Calculated properties

gas-phase negative ion formation via e⁻ + FeF2(CO)2 → FeF(CO)2⁻ + F
functional: PBE0-D3(BJ)//ωB97X-D3(BJ)
remark: not checked against measurements
thermochemical threshold at 0 K: 2.47 eV

the gas-phase dissociative ionization e⁻ + FeCl(CO) → FeCl⁺ + CO + 2 e⁻
functional: CCSD(T)//ωB97X-D3(BJ)
remark: not checked against measurements
thermochemical threshold at 0 K: 9.57 eV

electron-induced dipolar dissociation of gaseous RhH(PF3)4 into RhH(PF3)3⁺ and PF3⁻
functional: B2GP-PLYP-D3(BJ)//ωB97X-D3(BJ)
remark: not checked against measurements
thermochemical threshold at 0 K: 10.51 eV

gas-phase ion-pair formation e⁻ + SiCpCl2 → SiCl2⁻ + Cp⁺ + e⁻
functional: B2GP-PLYP-D3(BJ)//ωB97X-D3(BJ)
remark: not checked against measurements
thermochemical threshold at 0 K: 8.39 eV

gas-phase negative ion formation via e⁻ + AsOF → AsF⁻ + O
functional: PBE0-D3(BJ)//ωB97X-D3(BJ)
remark: not checked against measurements
thermochemical threshold at 0 K: 4.33 eV

the gas-phase dissociative ionization e⁻ + WMe4 → WMe3⁺ + CH3 + 2 e⁻
functional: B2GP-PLYP-D3(BJ)//ωB97X-D3(BJ)
remark: not checked against measurements; a ground state's spin is unsure
thermochemical threshold at 0 K: 9.86 eV

the gas-phase dissociative electron attachment e⁻ + SiMe(NH2)3 → SiMe(NH2)2⁻ + NH2
functional: r2SCAN-D4//ωB97X-D3(BJ)
remark: not checked against measurements
thermochemical threshold at 0 K: 3.90 eV

electron-induced dipolar dissociation of gaseous GaF(OH)2 into GaF(OH)⁺ and OH⁻
functional: PBE0-D3(BJ)//ωB97X-D3(BJ)
remark: not checked against measurements
thermochemical threshold at 0 K: 11.06 eV

gas-phase reaction e + Ni(CO) → Ni⁺ + CO + 2e
functional: r2SCAN-D4//ωB97X-D3(BJ)
remark: not checked against measurements
thermochemical threshold at 0 K: 10.31 eV

the gas-phase ion-pair formation e⁻ + HfEtCl3 → HfCl3⁻ + C2H5⁺ + e⁻
functional: CCSD(T)//ωB97X-D3(BJ)
remark: not checked against measurements
thermochemical threshold at 0 K: 9.80 eV

polar dissociation of an isolated TaCl5(AsH3) molecule to TaCl4(AsH3)⁺ and Cl⁻ by electron impact
functional: B2GP-PLYP-D3(BJ)//ωB97X-D3(BJ)
remark: not checked against measurements
thermochemical threshold at 0 K: 6.97 eV

gas-phase ion-pair formation e⁻ + GaMeI → GaI⁺ + CH3⁻ + e⁻
functional: r2SCAN-D4//ωB97X-D3(BJ)
remark: not checked against measurements
thermochemical threshold at 0 K: 10.13 eV

gas-phase ion-pair formation e⁻ + AlH(tBu) → AlH⁻ + tBu⁺ + e⁻
functional: PBE0-D3(BJ)//ωB97X-D3(BJ)
remark: not checked against measurements
thermochemical threshold at 0 K: 7.86 eV

fragmentation of gaseous Pd(O2CH)2 into Pd(O2CH) and O2CH⁻ upon electron capture
functional: r2SCAN-D4//ωB97X-D3(BJ)
remark: not checked against measurements
thermochemical threshold at 0 K: 0.26 eV

gas-phase dissociative ionization e⁻ + GeH3(tBu) → GeH2(tBu)⁺ + H + 2 e⁻
functional: ωB97M-V//ωB97X-D3(BJ)
remark: not checked against measurements
thermochemical threshold at 0 K: 10.50 eV

gas-phase dissociative electron attachment e⁻ + AlH3(NMe3) → AlH3⁻ + NMe3
functional: B2GP-PLYP-D3(BJ)//ωB97X-D3(BJ)
remark: not checked against measurements
thermochemical threshold at 0 K: 1.11 eV

gas-phase dissociative electron attachment e⁻ + Et2S2 → CH3CH2SS⁻ + C2H5, parent molecule: diethyl disulfide
functional: PBE0-D3(BJ)//ωB97X-D3(BJ)
remark: not checked against measurements
thermochemical threshold at 0 K: 0.77 eV

gas-phase dissociative ionization e⁻ + SnH3(NHtBu) → SnH2(NHtBu) + H⁺ + 2 e⁻
functional: ωB97M-V//ωB97X-D3(BJ)
remark: not checked against measurements
thermochemical threshold at 0 K: 16.51 eV

gas-phase dissociative ionization e⁻ + CF3C≡CF → C3F3⁺ + F + 2 e⁻, parent molecule: tetrafluoropropyne
functional: CCSD(T)//ωB97X-D3(BJ)
thermochemical threshold at 0 K: 13.14 eV

dissociative ionization of gaseous W(CO)2(N2) by electron impact to give W(CO)(N2) + CO⁺ + 2 e⁻
functional: CCSD(T)//ωB97X-D3(BJ)
remark: not checked against measurements; some of this molecule's thresholds have a large triples correction; a ground state's spin is unsure
thermochemical threshold at 0 K: 16.69 eV

F⁺ fragment ion production via e⁻ + HfF4(C2H4) → HfF3(C2H4) + F⁺ + 2e⁻ in the gas phase
functional: ωB97M-V//ωB97X-D3(BJ)
remark: not checked against measurements
thermochemical threshold at 0 K: 23.55 eV

electron-attachment-induced cleavage of vapor-phase SiH(NH2) into neutral Si(NH2) and the atomic hydrogen anion
functional: ωB97M-V//ωB97X-D3(BJ)
remark: not checked against measurements
thermochemical threshold at 0 K: 2.48 eV

gas-phase dissociative ionization e⁻ + BMe2(OAc) → BMe(OAc)⁺ + CH3 + 2 e⁻
functional: ωB97M-V//ωB97X-D3(BJ)
remark: not checked against measurements
thermochemical threshold at 0 K: 9.93 eV

gas-phase negative ion formation via e⁻ + B2(OH)4 → HOB(OH)B(O)OH⁻ + H, parent molecule: tetrahydroxydiboron
functional: CCSD(T)//ωB97X-D3(BJ)
remark: not checked against measurements
thermochemical threshold at 0 K: 1.56 eV